Q: What does HSE06 on r2SCAN geometries give for an O atom (bonded to 1 Ga and 2 Zn; 2.80 Å from the defect) at an O vacancy holding two H (charge 0; as two H on metals; the missing O was bonded to 4 Zn; nearest metals Zn at 1.8 Å, Zn at 2.1 Å, Zn at 2.4 Å, Zn at 2.8 Å and Ga at 3.4 Å) in a-InGaZnO (In:Ga:Zn = 1:3:6) (remark: such values missed their lab check; a learned potential made the glass)?
A: The ¹⁷O quadrupolar coupling constant C_Q is 3.47 MHz.

Q: What does r2SCAN+rVV10 give for a surface O atom (bonded to Si, and to Hf of the adsorbate; 0.2 Å above the adsorbate-free surface's top heavy atom) beside reacted HfCp(NMe2)3 (turned into C11H24HfN3 (with H from the slab, on O)) on Si₃N₄(0001) (β phase, OH: 6.0 nm⁻², NH: 6.0 nm⁻²) (0.67 nm⁻² coverage) (remark: the surface is metastable, as it has a lower form; other products may be lower)?
A: The d(O–Si) is 1.60 Å and the bond length between surface O and adsorbate Hf is 2.22 Å.

Q: What does LC-ωPBE-D3(BJ)/SMD//B3LYP-D4 give for the aqueous-phase reaction of H2O with Si(SiH₃)(OH)₂-SiH₃ (Si cluster model) that breaks the Si-Si bond (pure water, 2 explicit water molecules added, direct reaction, no adduct formed) (remark: this method missed its lab check; the change with temperature is unreliable; a lower path may exist)?
A: The log10 of the pseudo-first-order Eyring rate constant per bond in s⁻¹ at 80 °C in pure water is -4.9 and the log10 of the pseudo-first-order Eyring rate constant per bond in s⁻¹ at 160 °C in pure water is -3.0.

Task: estimate the CCSD(T)//ωB97X-D3(BJ) result for the MoF₅⁻ + SH⁺ ion-pair channel of gas-phase MoF₅(SH) under electron impact (remark: not checked against measurements; a large triples correction).
Answer: thermodynamic threshold (T = 0 K) 8.31 eV

Q: What does r2SCAN+rVV10//rev-vdW-DF2 give for atomic N adsorbed on Ir(111) precovered with 2.5 Me-amd per nm² (1.61 nm² cell, Me-amd: N,N'-dimethylacetamidinate) (remark: the same calculation in rev-vdW-DF2 missed its lab check on clean surfaces; the clean surface's cell may differ in width)?
A: The ΔΔE_ads vs. clean surface (positive = weaker binding) is 0.02 eV.

Task: estimate the ωB97M-V/SMD//B3LYP-D4 with 12 explicit outer waters plus a DLPNO-CCSD(T) correction found without them result for the deprotonation of aqueous [Co(C₂H₇NO)(H₂O)₄]³⁺ to give [Co(C₂H₆NO)(H₂O)₄]²⁺ and H⁺ (ligand, in any protonation state: ethanolamine) (remark: the same calculation in ωB97M-V/SMD missed its lab check; the method's mean absolute error on like measurements is 1.9 log units).
Answer: dissociation constant (pKa, 25 °C) -0.3

Task: estimate the harmonic transition-state theory on RPBE//rev-vdW-DF2 result for the reaction SiH₃N(C(CH₃)(NCH₃))(CH₃)* → SiH₂N(C(CH₃)(NCH₃))(CH₃)* + H* on Ni/Si-terminated NiSi(010) (axes b < a < c) (remark: it probably has a faster way to split).
Answer: log10 k_fwd (s⁻¹) at 200 °C 7.8, log10 k_fwd (s⁻¹) at 300 °C 8.6, log10 k_fwd (s⁻¹) at 400 °C 9.2, 300 °C reverse rate constant per site at unit coverages, log10(k/s⁻¹) 4.8 and log10 of the probability of reaction per surface impingement from the gas at 300 °C -7.8

Task: estimate the G0W0@ωB97X-D3(BJ)//ωB97X-D3(BJ) result for gaseous 2-C4F6 (name: hexafluoro-2-butyne) (remark: not checked against measurements).
Answer: electron binding energy of occupied level 7, numbered downward from the highest with degenerate levels taken together 21.1 eV, electron binding energy of occupied level 8, numbered downward from the highest with degenerate levels taken together 21.2 eV, electron binding energy of occupied level 9, numbered downward from the highest with degenerate levels taken together 22.1 eV, electron binding energy of occupied level 10, numbered downward from the highest with degenerate levels taken together 24.2 eV, electron binding energy of occupied level 11, numbered downward from the highest with degenerate levels taken together 25.5 eV and electron binding energy of occupied level 12, numbered downward from the highest with degenerate levels taken together 27.0 eV

Q: What does HSE06 on r2SCAN geometries give for a Zn atom (bonded to 4 O; 2.38 Å from the defect) at interstitial H (charge -1; as a hydroxyl; nearest metals Zn at 2.2 Å, Zn at 2.3 Å, Zn at 2.4 Å, Zn at 2.5 Å and Zn at 2.8 Å) in a-Ga-Zn-O (cation ratio Ga:Zn = 1:1) (remark: such values missed their lab check; a learned potential made the glass; metals trap two of the electrons; includes a lasting rearrangement of the glass)?
A: The ⁶⁷Zn quadrupolar coupling constant C_Q is -10.9 MHz.

Task: estimate the HSE06 ΔSCF result for a Ga atom (bonded to 3 O at 1.81 to 2.21 Å and 1 N at 1.83 Å; bonded to the added N; 0.2 Å into the amorphous InGaZn4O7 from the interface) at an O vacancy with 2 N in place of 2 O beside it (charge +6; 1.3 Å into the amorphous InGaZn4O7 from the interface) in a stack of amorphous HfO₂ film on amorphous InGaZn₄O₇ (remark: atoms' shifts narrowly missed their lab check; one small model of the interface; includes a wider rearrangement of the stack; an unsure alignment; atoms move off their sites; the defect has rebonded away from its first site).
Answer: Ga 2p CLS vs. the same atom with the defect absent 0.92 eV

Q: What does DD-r2SCAN give for aluminum replacing yttrium complexed with germanium replacing yttrium (Al_Y–Ge_Y) in bixbyite Y₂O₃ (ground-state configuration in each charge state) (remark: its two charges lie on unlike sites or axes; not checked against measurements)?
A: The (1-/1+) thermodynamic transition level above the valence band edge is 4.46 eV, the rate of change with pressure of E_T − E_V for the (+1/-1) level is 51 meV/GPa and the rate of change with pressure of E_C − E_T for the (+1/-1) level is -22 meV/GPa.

Q: What does HSE06 (partly with r2SCAN force constants) + T-matrix and Boltzmann transport give for boron replacing hafnium (B_Hf) in monoclinic HfO₂ (P2₁/c, #14) (defect charge +3, off-center B resembling an interstitial next to a vacancy, scattering by free carriers excluded, 1e20 defects per cm³, mean over crystal directions) (remark: the same calculation in r2SCAN missed its lab check on dopants that give free carriers; the defect's scattering is probably a little low; the host's anharmonic force constants fit less well than usual)?
A: The lattice contribution to thermal conductivity at room temperature including boundary scattering with L_b = 20 nm is 4.15 W/(m K), the lattice contribution to thermal conductivity at room temperature including boundary scattering with L_b = 100 nm is 5.85 W/(m K) and the lattice contribution to thermal conductivity at room temperature including boundary scattering with L_b = 1000 nm is 7.91 W/(m K).

Q: What does r2SCAN+rVV10 give for the PtSSe-on-PtS₂ bilayer, AbC AbC stacked, with the PtSSe layer ordered S-Pt-Se upward (stacking notation starts at the bottom, capitals mark anions, common in-plane lattice imposed on the layers) (remark: not checked against measurements)?
A: The distance from the top atomic plane of the lower layer to the bottom atomic plane of the upper layer is 2.672 Å, the dipole potential step (upper vacuum relative to lower vacuum) is 699.5 mV, the interlayer shear frequency ω_S in the rigid-layer model is 25.2 1/cm, the interlayer breathing mode of rigid layers is 25.0 1/cm and the Δn_e transferred from the lower to the upper layer is 0.82 ×10¹² cm⁻².

Q: What does r2SCAN+rVV10//rev-vdW-DF2 give for Ru(acac)2(CO)₂* → Ru(CH₃C(O)CHC(CH₂)O)(acac)(CO)₂* + H* on Ru(0001) with 5.7 CO nm⁻² preadsorbed (1.59 nm² cell, acac: acetylacetonate) (remark: the same calculation in rev-vdW-DF2 missed its lab check on clean surfaces' barriers; the top lies below the separated reactants or products)?
A: The activation energy from the adsorbed reactant is -0.01 eV and the ΔE_TS relative to the clean surface (gas-phase reference for both) is 0.08 eV.

Q: What does HSE06 on r2SCAN+rVV10 geometries give for layered hexagonal (held flat) ZnO with Be on 8.33% of the cation sites (clamped to the wurtzite phase's (0001) plane at +2% biaxial strain, one quasi-random Zn44Be4O48 cell) (remark: this method missed its lab check)?
A: The calculated band gap (counting any defect levels) is 3.03 eV.

Q: What does hybrid DFT (HSE06) give for Be on Ge's site in rutile GeO2 (P42/mnm) (remark: a further charge may be stable)?
A: The highest stable charge state is 0.00 e and the lowest stable charge state is -2 e.

Task: estimate the hybrid DFT (HSE06) result for yttrium replacing hafnium complexed with yttrium replacing hafnium (Y_Hf–Y_Hf) in zircon-type HfSiO₄ (charge 0, spin 1, about C2h symmetry, nucleus: O with 1 Si at 1.59 Å, 1 Hf at 2.10 Å and 1 Y at 2.36 Å, 2.49 Å from the atom with the most spin, mean of 2 alike).
Answer: isotropic hyperfine parameter a for ¹⁷O -0.15 MHz, ¹⁷O anisotropic hfi parameter (A∥ − a)/2 -2.01 MHz, C_Q(¹⁷O) -3.13 MHz, asymmetry parameter of the electric-field-gradient (EFG) tensor 0.03, atomic spin population (Voronoi partitioning) 0.023 electrons and integrated p spin density inside the atomic PAW sphere 0.021 electrons

Task: estimate the binary-encounter-Bethe (BEB) theory on G0W0 levels//ωB97X-D3(BJ) result for gaseous Mg(OH)2 (name: dihydroxomagnesium) (remark: not checked against measurements).
Answer: electron impact energy at maximum σ_ion 80 eV

Q: What does rev-vdW-DF2//r2SCAN+rVV10 give for acetylacetone (enol) adsorbed on bare anatase TiO2(001) (coverage 0.78 per nm², reacted: split into C5H7O2 (on O and Ti) and H (on O), 1 O-H bond opened) (remark: the real surface's reconstruction is left out; the surface is metastable, as it has a lower form; other products may be lower)?
A: The energy of reactive adsorption from the gas phase, negative for exothermic adsorption is -2.72 eV.

Task: estimate the PBEsol on HSE06 geometries result for a substitutional platinum atom complexed with a substitutional selenium atom (Pt_Si–Se_Si) in Si (charge +1, spin 1/2, about C1 symmetry, nucleus: Si with 4 Si at 2.35 to 2.36 Å, 5.93 Å from the atom with the most spin) (remark: sensitive to the k-mesh).
Answer: atomic spin population (Voronoi partitioning) 0.022 electrons

Q: What does HSE06 on r2SCAN geometries give for an O atom (bonded to 4 Zn; 3.51 Å from the defect) at an O vacancy holding two H (charge +2; as one H on metal and a hydroxyl; the missing O was bonded to 2 Ga and 1 Zn; nearest metals Ga at 1.9 Å, Ga at 1.9 Å, Ga at 2.9 Å, Zn at 3.0 Å and Zn at 3.3 Å) in a-Ga-Zn-O (cation ratio Ga:Zn = 1:2) (remark: such values missed their lab check; a learned potential made the glass)?
A: The ¹⁷O quadrupolar coupling constant C_Q is 1.92 MHz.

Task: estimate the HSE06 on r2SCAN+rVV10 geometries result for Al₀.₇₅Sc₀.₂₅N (zinc blende, compensating vacancies: 2.08% of cation sites, 2.08% of N sites) (stress-free, Al₃₅Sc₁₂N₄₇ SQS supercell, one configuration) (remark: this method missed its lab check).
Answer: calculated band gap (counting any defect levels) 1.60 eV

Task: estimate the DFT (r2SCAN) result for a Ti atom (bonded to 3 N at 2.07 to 2.13 Å, 1 O at 2.16 Å and 1 Hf at 3.43 Å; 2.0 Å from the defect's centre; in the electrode's outer plane that the polarization points away from) at an O vacancy (1.4 Å outside the electrode's outer plane that the polarization points away from) in a stack of orthorhombic Hf0.5Zr0.5O2 between TiN(111) electrodes (remark: one small model of the interface; the stack's own moments are left out).
Answer: ground-state Bader charge of Ti 1.22 e

Task: estimate the DFT (LDA) result for zinc-doped ZrO₂ in the polar Pca2_1 phase, Zn on 3.12% of cation sites with compensating V_O on 1.56% of O sites ((111) film, 0% biaxial strain, one Zr₃₁ZnO₆₃ SQS, lowest-barrier unconstrained switching path found, 32 f.u.) (remark: not checked against measurements).
Answer: activation barrier for ferroelectric switching 19.6 meV per formula unit